Computed values

According to r2SCAN molecular dynamics, one impact of a neutral 25 eV Ar atom on bare MgO(100) slab (0° (normal) incidence, 1.09 Å from O and 1.11 Å from Mg, both at zero depth, 0 K, depth below the topmost host atom, negative for positions above it) (remark: the total energy wasn't well conserved; one trajectory, not a mean) has a ΔE_pot(t = 1.2 fs) of -0.04 eV, a ΔE_pot(t = 7.1 fs) of -0.04 eV, a ΔE_pot(t = 13 fs) of 0.17 eV, a ΔE_pot(t = 19 fs) of 1.72 eV, a ΔE_pot(t = 25.5 fs) of 8.38 eV and a ΔE_pot(t = 28.7 fs) of 11.45 eV. According to r2SCAN molecular dynamics, one impact of a neutral 50 eV Ar atom on free sheet of graphene (incident along the normal, on a line that passes 0.76 Å from C at the top and 0.86 Å from C at the top, slab at 0 K, depths below the host's highest atom, negative above it) (remark: one trajectory, not a mean) has a ΔE_pot(t = 195.2 fs) of 26.87 eV and a ΔE_pot(t = 236.6 fs) of 22.36 eV. According to r2SCAN molecular dynamics, the recoil ejection of HF from the surface of low-cristobalite SiO2(101) with F at 4.9 per nm² and 4.9 per nm² of added HF (HF given 1.106 eV along the outward surface normal as one unit, without covalent bonds to the substrate, F 1.21 Å beneath the top atom, 1.63 nm² cell, T = 0 K, one MD run) (remark: may be off, as the trajectory didn't conserve energy well) has a ΔE_pot(t = 154.3 fs) of 0.82 eV.